Calculated properties

According to r2SCAN, the (010) surface of Hf2Co3Ni4 [C2/m] has a γ_surf of 2.58 J m⁻². At the r2SCAN level, the hexagonal SnPt(202̄1) surface shows a γ_surf of 1.18 J m⁻². According to r2SCAN, the TiPbS₂(011̄2) surface [R3̄m] has a γ_surf of 0.41 J m⁻². According to r2SCAN+rVV10, the Tm₂CaTe₄(111) surface [P2/m] has a γ_surf of 0.48 J m⁻². At the r2SCAN level, the Pt₂Mo(013) surface [Immm] shows a γ_surf of 2.42 J m⁻². At the r2SCAN+rVV10 level, the SnAu₂HgSe₃S(111) surface [Cm] (remark: may be polar) shows a γ_surf of 0.33 J m⁻². According to r2SCAN+rVV10, the CdAg₂SiTe₄(001) surface [I4̄2m] (another cut) (remark: may be polar) has a γ_surf of 0.85 J m⁻². According to r2SCAN, the BiPd₆Zr(100) surface [Fm3̄m] has a γ_surf of 1.37 J m⁻². At the r2SCAN level, the Sn₃AuSr(100) surface [I4mm] shows a γ_surf of 0.46 J m⁻². According to r2SCAN, the CaCs₂Te₂(110) surface [Ibam] has a γ_surf of 0.19 J m⁻². At the r2SCAN level, the Al₂ZnGeN₄(103) surface [I4̄2m] shows a γ_surf of 2.66 J m⁻². According to r2SCAN+rVV10, the Tl₂BaSb(001) surface [P4/mmm] has a γ_surf of 0.36 J m⁻².